First-principles data

When Mg11Mn8Fe2Ge8VO40 (R-3m) is calculated with r2SCAN+U, the calculated band gap is 0.39 eV. When MnAlO3(OH) (Pm) is calculated with HSE, the calculated band gap is 3.16 eV. When Fe2(S2)(SO4)2·22H2O (P-1) is calculated with HSE06+D3, the calculated band gap is 1.81 eV. We ran r2SCAN+rVV10 on Y2Mg3P4 (P3m1) and found that its calculated band gap is 0.00 eV. When Ca4SnBi4 (Pc) is calculated with r²SCAN, the calculated band gap is 0.41 eV. Experimentally, SiO2 (phase not stated) has a band gap of 9.0 eV (300 K). When SiO2 (I4/m) is calculated with HSE, the calculated band gap is 8.51 eV. When TcAg2Zn (R-3m) is calculated with r²SCAN, the calculated band gap is 0.00 eV. When GeIrF8 (C2) is calculated with r2SCAN+rVV10, the calculated band gap is 0.81 eV. We ran HSE on CdFe2Te4 (P21) and found that its calculated band gap is 1.42 eV. When Cs8AuTl3In5Ga3 (R-3) is calculated with DD-r2SCANH with spin-orbit coupling, the calculated band gap is 0.93 eV. We ran GW (G0W0 from r2SCAN) on Ga4Sb2O9 (Pbam) (start: r²SCAN) and found that its calculated band gap is 4.82 eV. When MgMo2O7 (P-1) is calculated with HSE, the calculated band gap is 3.67 eV.